Simulation summary

Zn3PI3 (Pm), -1.2% uniaxial strain along [100]
functional: r2SCAN
computed E$_g$: 2.52 eV

monoclinic Zn$_2$HgAsI$_3$ (No. 6), biaxially strained by +0.8% in the (010) plane
functional: OFR2
computed E$_g$: 0.90 eV

Mn4Rh4Bi3Sb (P-43m)
functional: HSE06
computed E$_g$: 0.00 eV

tetragonal Mg$_2$TiCd (No. 123)
functional: r2SCAN
remark: not the ground state
computed E$_g$: 0.00 eV